Computed values

Formula	Space group	Functional	Result
Zr4InC2S	#187	DFT (r2SCAN)	formation energy -1.20 eV/atom
Hf2Ru3In	#123	DFT (r2SCAN)	shortest Hf–Ru distance 2.75 Å; shortest Ru–In distance 2.81 Å
C6H6CdINO3	P-1	r2SCAN+rVV10 shifted to the HSE06 gap	static refractive index n(0) 1.78; high-frequency dielectric constant 3.18; n(589 nm) 1.83; long-wavelength refractive-index anisotropy 0.228; Δn at 589 nm 0.252; νd 26
MoCoNi2	Cmcm	DFT (r2SCAN)	elastic tensor component C44 97.7 GPa; elastic tensor component C55 69.2 GPa; elastic tensor component C66 79.1 GPa
Ca2Ni3CuSi4	P-4m2	DFT (r2SCAN)	modulus of elasticity in shear 56.8 GPa; Young's modulus (Y) 147 GPa; Poisson coefficient 0.29; density 4.74 g cm⁻³; bulk modulus B 116 GPa; universal anisotropy 0.47
UCm3O7	#63	r2SCAN+U	shortest U–O distance 2.12 Å; nearest-neighbour distance d(Cm–O) 2.30 Å
ordered Y4Sn2.5Ge0.5	#82	DFT (r2SCAN)	PDOS(EF) of yttrium 4d orbitals per eV per atom of Y 0.15; PDOS(EF) of tin 5s orbitals per eV per atom of Sn 0.001; PDOS(EF) of tin 5p orbitals per eV per atom of Sn 0.009; PDOS(EF) of germanium 4s orbitals per eV per atom of Ge 0.001; PDOS(EF) of germanium 4p orbitals per eV per atom of Ge 0.007
Cr4AlSiC2	P-6m2	DFT (r2SCAN)	ρλ figure of merit along the worst transport axis 78.5 ×10⁻¹⁶ Ω m²
Ca3SbP	#12	hybrid DFT (HSE06)	calculated bandgap 1.31 eV
Rb2Ca3Br8	#12	r2SCAN+rVV10	4p-projected electron count per Rb site in the occupied bands 6.0; mean energy of the filled rubidium 4p states measured from the valence band edge -8.83 eV; 4p-projected electron count per Br site in the occupied bands 5.8; mean energy of the filled bromine 4p states measured from the valence band edge -0.95 eV
SrBiMn2O6	I4mm	r2SCAN+U	real part ε1 of the complex permittivity for 633 nm light 1.6; imaginary part of the dielectric function at 633 nm 3.8
Sc2CoSi2	#12	DFT (r2SCAN)	3d-projected electron count per Sc site in the occupied bands 1.9; occupied Sc 3d band centre relative to EF -2.00 eV; 3d-projected electron count per Co site in the occupied bands 8.0; occupied Co 3d band centre relative to EF -2.00 eV; 3p-projected electron count per Si site in the occupied bands 3.2; occupied Si 3p band centre relative to EF -3.19 eV
ScRh2Ge	I4/mmm	DFT (r2SCAN)	volume-normalised absorption cross-section of a small spherical particle in water over 400–700 nm 13 μm²/μm³; volume-normalised absorption cross-section of a small spherical particle in water over 700–1350 nm 4.4 μm²/μm³
FeRuP	#62	DFT (r2SCAN)	mean Bader charge on iron atoms 0.40 e; mean Bader charge on ruthenium atoms 0.08 e; mean Bader charge on phosphorus atoms -0.49 e
Sr2PtAlO6	#166	DFT (r2SCAN)	plasma frequency ωp 1.41 eV; root-mean-square Fermi velocity 2.35 ×10⁵ m/s; electrical resistivity times electron MFP 60.9 ×10⁻¹⁶ Ω m²; ωp,min 0.18 eV; max. plasma freq. 1.73 eV; product of bulk resistivity and mean free path (ρ0λ) along the optimal axis 40.9 ×10⁻¹⁶ Ω m²
high-temperature trithallium lead pentabromide	-	r2SCAN+rVV10	Vzz(Pb) 7.25 ×10²¹ V/m²; Pb quadrupolar asymmetry parameter ηQ 0.34